Computed values

Y2Pd3AlGe4 [P-4m2] / r²SCAN / volume per atom 18.2 Å3/atom
SrIrVO6 [C2] / r²SCAN / volume per atom 13.3 Å3/atom
lead zirconate titanate 50/50 [Cm] / r²SCAN / volume per atom 13.8 Å3/atom
Y2Au4InAl3 [P-4m2] / r²SCAN / volume per atom 20.3 Å3/atom
CrP4O12 [C2/c] / r2SCAN+U / volume per atom 12.2 Å3/atom
YCo4Sn2Ge4 [I-42m] / r²SCAN / volume per atom 16.2 Å3/atom
RaBiPtO6 [P312] / r²SCAN / volume per atom 17.1 Å3/atom
NbTeSe4 [C2/c] / r2SCAN+rVV10 / volume per atom 25.2 Å3/atom
Pd5Pt5Zn2 [C2/m] / r²SCAN / volume per atom 14.8 Å3/atom
Y8CoSn2 [C2/m] / r²SCAN / volume per atom 28.8 Å3/atom
C8H10BaN4O8 [P-1] / r2SCAN+rVV10 / volume per atom 9.5 Å3/atom
BiAuO2 [C2/m] / r²SCAN / volume per atom 18.1 Å3/atom